Computed values

## otherwise hydrogen-covered silicon (110) face, band of the bend of SiH bonded to Ge and two Si (mixed with the bend of SiH bonded to three Si; 2 modes per cell) at the reacting site after the step SiH2Cl2(g) → SiHCl2* + H* (at two bonded surface atoms (bare Ge and bare Ge)), cell area 1.3 nm²
rev-vdW-DF2 results
remark: the product may have lower forms
intensity-weighted centroid of the harmonic frequencies: 606 cm-1

## amorphous SiO2 with a surface OH density of 4.1 nm⁻², band of the O-C stretch of CH3 bonded to O (mixed with the bend of OH bonded to Si; skeletal bend at Si bonded to C and three O; 2 modes per cell) at the reacting site after the step O-H* + Si(nPr)(OMe)3 → O-Si(nPr)(OMe)2* + MeOH, cell area 1.5 nm²
rev-vdW-DF2 results
remark: such values missed their lab check in r2SCAN+rVV10; one small patch, and a learned potential made the glass; the product may have lower forms
intensity-weighted centroid of the harmonic frequencies: 1064 cm-1